ordered NbS$_{1.75}$Se$_{0.25}$ (Cm) by rev-vdW-DF2 => computed E$_{gap}$ 0.00 eV
γ-TeO$_{2}$, -1.2% [100] uniaxial strain by revPBE0 => computed E$_{gap}$ 4.99 eV; vs measured: unstrained TeO2 (P41212): optical gap = 3.5 eV